With r²SCAN, we obtain for interstitial N at the coincidence interface of tetragonal MoSi2(110) with β-Si3N4(0001) (most stable solute position, Γ = 1/0.53 atoms/nm², 3:1 interface supercell, twisted by 29.9°, Si3N4 lattice strained 3.1% and 2.8%) (remark: an idealized interface, with no sites tried inside the Si3N4) a distance between the nitrogen solute and its closest silicon neighbor of 1.71 Å, a distance between the nitrogen solute and its closest molybdenum neighbor of 2.23 Å, a Bader charge on the N solute atom of -2.16 e and a Voronoi volume VV of solute N of 11.0 Å³.